First-principles data

MgZr3O (space group Cmcm); r²SCAN; r2SCAN electron-phonon resistivity at 300 K in the lowest-resistivity direction, including any SOC correction: 29.08 μΩ·cm